First-principles data

* gas-phase reaction HCHO → CO + H2: r2SCAN-D4//PBE0-D3(BJ) (remark: the same calculation in ωB97M-V missed its lab check on main-group barriers) activation enthalpy at 298 K (one step) 322.7 kJ/mol
* the 180° domain wall on (010) in polar orthorhombic (Pca21) HfO2, with the tetragonal pattern reversed and the polar layers in register, which is locally Pbca, strained across the polar axis by 0% along a and -3% along b: r2SCAN (remark: not checked against measurements; a lower form on the path isn't counted) domain wall energy -67.3 mJ/m², barrier per unit wall area for the whole wall to advance one step, oxygen through the cation plane 192.0 mJ/m²
* OH-terminated amorphous Al2O3 (7.2 OH nm⁻²), reaction Mo(CO)6 → Mo(CO)5* + CO at a full inhibitor layer of methanethiol (bound by MeSH + OH* → CH3S* + H2O; 4.5 per nm²), less one molecule per cell,, 1.11 nm² cell, gas at 10 Pa: transition-state theory on optB88-vdW//r2SCAN+rVV10 (remark: not checked against measurements; from a constrained structure, not a true saddle; one patch of a glass that a learned potential made; the slab has a lower form; with estimated vibrations) log10 of net reaction events per site per second at 150 °C, disregarding competing reactions -19.6, log10 of net reaction events per site per second at 250 °C, disregarding competing reactions -15.9, log10 of net reaction events per site per second at 350 °C, disregarding competing reactions -13.4
* a-Si3N4 with 4.3 NH2/nm² and 4.3 NH/nm², surface N atom (bonded to 2 H and Si, and to Ga of the adsorbate; 0.8 Å below the adsorbate-free surface's top heavy atom) beside intact adsorbed GaEt3, coverage 0.86 per nm²: r2SCAN ΔSCF on r2SCAN+rVV10 geometries (remark: its lab check passed, but had no case like this; one small patch, and a learned potential made the glass; the surface is metastable, as it has a lower form) N 1s core-electron binding energy (CEBE) from the adsorbate-free substrate's vacuum level on a scale anchored to one measured line 402.93 eV, XPS chemical shift of N 1s from the substrate component 1.92 eV, ΔBE_initial(N 1s) vs. substrate peak 1.42 eV, relaxation contribution to the N 1s chemical shift with respect to the substrate peak 0.50 eV
* interstitial H in amorphous In-Ga oxide (In:Ga = 2:1): HISS (remark: a learned potential made the glass; leaves out levels buried in the valence band) scatter (standard deviation) over sites of the occupied Kohn-Sham level of H, q = -1 0.19 eV
* Tl11Cd2Cs5 in #38, r2SCAN structure, axes a < c < b: PBEsol + Boltzmann transport with a constant mean free path (remark: the same calculation in r2SCAN missed its lab check; so anisotropic that a polycrystal's value can lie far from the mean) effective carrier density derived from the magnitude of the averaged Hall coefficient at 295 K 0.177 ×10²² cm⁻³, Hall mobility per nm of mean free path at 295 K 5.79 cm²/(V s)
* hydroxylated monoclinic ZrO2(-111), with 4.5 bridging OH per nm², N atom (in C9H24N3Zr; bonded to 2 C and Zr) of the adsorbed product of the step O-H* + Zr(NEtMe)4 → O-Zr(NEtMe)3* + HNEtMe, coverage 0.75 per nm²: r2SCAN+rVV10 (remark: the product may have lower forms) d(N–C) 1.45 Å, d(N–Zr) 2.09 Å, height z (z = 0 at the top heavy atom of the adsorbate-free surface) 3.3 Å
* gaseous WBr3⁻, quintet, anion of: tungsten tribromide: ωB97X-D3(BJ) charge on the W atom from Hirshfeld population analysis (HPA) 0.08 e, algebraically smallest Hirshfeld charge of an individual bromine atom -0.37 e, most positive bromine Hirshfeld atomic charge -0.34 e, net Hirshfeld spin population at the W site 3.51, lowest Hirshfeld spin population on a single Br atom 0.14, highest Hirshfeld atomic spin density on any Br atom 0.17